DFT results

## Li₂AgAuS₂ [C2/m, #12]
r2SCANh results
formation energy per atom: -0.79 eV/atom

## Au2InAlTe4 [I-4]
r2SCAN+rVV10 results
shear modulus G: 18 GPa
Young's modulus E: 48 GPa